First-principles data

- RbGa3 (space group I-4m2): DFT-PBEsol (remark: doubtful: it includes the strain energy of another functional's geometry) ΔHf -0.20 eV per atom
- hexagonal Au₂AgSn (space group P-6m2): PET-OMAD-S (machine-learned potential) (remark: without LO-TO splitting) top zone-centre optical mode 165 cm-1
- orthorhombic TiCoSi₄ (space group Amm2), (010) surface, thickness t = 3.5 Å: DFT (r2SCAN) vacuum work function 4.67 eV
- Cd2SSe (space group P-4m2), neutral S-on-Se antisite, 32-atom cell: PBE0@PBE computed largest energy gap near the Fermi level 2.303 eV, computed E_LUMO − E_HOMO 2.303 eV
- Au (space group Fm-3m), (111) surface, 16.5 Å film: PBEsol+D3(BJ) vacuum work function 5.35 eV [experimental value: work function 5.3 eV (single crystal, (111) face)]
- CdI2-type HfS₂, freestanding sheet, 1-layer-thick film: rev-vdW-DF2 hole effective mass (harmonic mean over directions) 0.249 m_0
- trigonal Al₂NAs (space group P3m1): DFT-PBE near-Fermi-level density of states (DOS, window half-width ≈ 0.4 eV) 0.112 states/eV per atom
- rhombohedral B₆P (space group R-3m), substitutional carbon impurity at the boron site (next to 5 B and 1 P), 1 of 24 replaced: vdW-DF computed largest energy gap near the Fermi level 2.474 eV, computed E_LUMO − E_HOMO 0.000 eV [experimental value: undoped B6P (rhombohedral, R-3m): band gap 3.4 eV (298 K, indirect)]
- trigonal CdZn₃S₄ (space group P3m1), substitutional bismuth impurity at the sulfur site (site 4 of 8), 4.17% Bi-doped: RPBE (remark: doubtful: the moment doesn't fit the electron count, so bands are partly filled on this k-mesh) net spin magnetic moment per cell 0.747 μB, largest local magnetic moment (spin contribution) 0.158 μB
- rock salt KF: DFT-PBEsol effective mass of electrons 0.54 m_0
- WMoSe4 (space group Pmma), sheet, 2 layers: HSE06@PBE EA 3.52 eV
- monoclinic TaNbN₂ (space group Pm): MACE-MPA-0 (machine-learned potential) GH 98.38 GPa, E_VRH 269.6 GPa, isotropic Poisson ratio (VRH) 0.370, longitudinal wave speed cL in a polycrystal 6.586 km s⁻¹, transverse sound velocity vt of the polycrystalline aggregate 2.988 km s⁻¹, Debye characteristic temperature from elastic data 446.0 K